Calculated properties

CrGeTe₃ in No. 148
functional: r2SCAN+rVV10
density: 5.95 g/cm3
decomposition energy (negative if stable): -44 meV/atom
cohesion energy: 3.37 eV atom⁻¹
experimental value: density 6.091 g/cm³ (trigonal, 293 K, calculated from X-ray cell)

Na₂CdH₄ in No. 70
functional: r²SCAN
density: 2.69 g/cm3
decomposition energy (negative if stable): 19 meV/atom
cohesion energy: 1.94 eV atom⁻¹